Computed values

- NbN (space group Fm-3m): DFT-r2SCAN heat of formation -1.11 eV per atom; vs measured: NbN (phase not stated): formation enthalpy -1.22 eV/atom (298 K)
- NiPtS2 (space group Pmmm): r²SCAN+rVV10 heat of formation -0.48 eV per atom